First-principles data

formula; symmetry; case; method; result; measured
RePt9; P-6m2; at 6 GPa; DFT-LDA; "unit-cell edge length a 2.713 Å; length of lattice vector c 22.64 Å; density ρ 22.35 g cm⁻³; avg. NN distance r_NN 2.691 Å; shortest center-to-vertex distance in the Pt coordination polyhedron 2.639 Å; first-shell Pt bond distance (max.) 2.790 Å"; -
HfCr₂Ta₃N₆ (hafnium chromium tantalum nitride); Pmm2; on the lattice of HfTi2Ta3N6; GGA-PBE; "average DOS within approximately ±0.4 eV of the Fermi level 0.415 states/eV per atom; DOS spin polarization near E_F 8.80 %; maximum atom-resolved spin moment 2.418 Bohr magnetons"; -
Os₄Li₃Si₃ (osmium lithium silicide); C2/m; -; GGA-PBEsol; volume per atom 12.1 Å^3/atom; -
ordered In₀.₇₅Al₀.₂₅P₀.₇₅As₀.₂₅; P3m1; -0.75% uniaxial strain along [0001]; PET-OMat-S (machine-learned potential); volume per atom 25.6 Å^3/atom; -
zinc-blende BP; F-43m; -; HSE06@PBE; calculated bandgap energy 1.96 eV; band gap = 2.0 eV (298 K)
GaAlSb2; P3m1; -0.5% biaxial strain in the (10-10) plane; GGA-PBEsol; "strain energy E_s 0.486 meV atom⁻¹; ⟨σ_∥⟩ (tension positive) -0.543 GPa"; -
carbon; -; sheet, -1% uniaxial strain in its plane, at right angles to a shortest lattice vector; rSCAN; calculated bandgap energy 0.00 eV; -
Al₃PNSb; Imm2; on the lattice of Ga3PNSb; PBE+D4; average DOS within approximately ±0.2 eV of the Fermi level 0.222 states/eV per atom; -